First-principles data

Within GGA-PBE, Nb₂SrBaO₆ in P4/mmm is found to have an a-axis length of 4.097 Å and a c lattice constant of 8.169 Å. The neutral sodium vacancy in Cu₂Na₂TeO₆ in C2/m (pure-element reservoirs, 33-atom supercell) was studied in GGA-PBE, where its defect formation enthalpy ΔHf equals 3.28 eV. Within r2SCAN+D3(BJ)-ATM, a gold atom occupying a zinc lattice site (site 2 of 2) in Al₃InZn₂O₈ in Cm (on 1 of 4 sublattice sites) is found to have a net spin magnetisation per cell of 1 μ_B and a largest on-site spin moment of 0.270 μ_B. Within WC, SnGeTe₂ in P4/mmm is found to have a theoretical electronic band gap of 0.00 eV.